the aqueous cleavage of the Zn-O bond of Zn(OH)(H2O)2-OGa(OH)2(H2O) (a cluster model of an oxide of In, Ga, Zn or Sn, such as IGZO or ITO) by water, 3 further explicit waters, in pure water, hydrolysis | PBE0-D3(BJ)/SMD//B3LYP-D4 (remark: this method missed its lab check; includes the metal's uptake of water; the metal may hold too few waters; forms with a further bridge, which can be much lower, were left out) | ΔG of the reactant complex vs. separated reactants (25 °C) -12.5 kJ/mol | Gibbs free energy of activation for Zn–O bond cleavage at 25 °C relative to the separated reactants 25.9 kJ/mol | Gibbs free energy change from the separated reactants to the product complex at 25 °C 1.8 kJ/mol